First-principles data

Zr2HfN (Immm), (100) slab, 9.9 Å slab; optB88-vdW; calculated band gap 0.00 eV
TiZrSi2Te2 (P4mm); r²SCAN (remark: doubtful: it relaxed to a cell whose proportions differ from the given one's by over 8%); near-Fermi-level density of states (DOS, window half-width ≈ 0.4 eV) 0.264 states/eV per atom; G_Hill 33.40 GPa; E_VRH 79.03 GPa; C11 180.9 GPa; C12 34.84 GPa; C13 14.21 GPa
RbKCs2Te6 (Cm); HSE; calculated band gap 1.31 eV
AgScFr2Cl6 (I4/mmm), point defect S_Cl, 1/18 substitution; r2SCAN0 (remark: doubtful: the run may have ended in a false, metastable or unconverged electronic or spin state); calculated max. energy gap near EF 3.781 eV; calculated energy gap between occupied and unoccupied states 0.000 eV; largest atomic spin magnetic moment 0.730 μ_B
Al2Sc6CO (Fm-3m), point defect Ga_Al, 1/8 substitution; r²SCAN; near-Fermi-level density of states (DOS, window half-width ≈ 0.4 eV) 0.452 states/eV per atom
Ni4Ti3HfSi4 (P-43m), point defect V_Ti (q = 0), simulation box of 24 atoms; vdW-DF-C09; calculated max. energy gap near EF 0.351 eV; calculated energy gap between occupied and unoccupied states 0.000 eV
AuTa4C2As (P-6m2), point defect Sb_As, 1/4 substitution; rev-vdW-DF2; near-Fermi-level density of states (DOS, window half-width ≈ 0.4 eV) 0.372 states/eV per atom
Li3NdBi2 (P-3m1), (10-10) surface, 4.0 Å film; r²SCAN; specific surface energy 0.77 J/m^2
Bi5Sb7 (Cm), (010) surface, 19.9 Å film; MACE-MPA-0 (machine-learned potential); specific surface energy 0.35 J/m^2
AlZnPdTi (F-43m); MS-PBEl (remark: doubtful: it includes the strain energy of another functional's geometry); ΔEf -0.57 eV atom⁻¹
La6NO5 (C2/m), (010) slab, 10.9 Å slab; BEEF-vdW (remark: doubtful: it includes the strain energy of another functional's geometry); specific surface energy 1.15 J/m^2
WNb2Si6 (C222), point defect Al_Si (next to 2 Nb, 9 Si and 3 W), doped with 16.7% aluminum; GGA-PBEsol; near-Fermi-level density of states (DOS, window half-width ≈ 0.4 eV) 0.331 states/eV per atom